Computed values

Calculations on Ca₂AlNO₂ (space group Cmc2₁, #36) with r2SCAN meta-GGA yield a static dielectric constant of 8.5.
Calculations on AlGa3P4 (space group Amm2) with r2SCAN meta-GGA yield a static dielectric constant of 10.5.